First-principles data

According to TM, MgCdZn2S4 in Cm (+1.6% biaxial strain in the (001) plane) has a calculated minimum direct energy gap of 2.028 eV.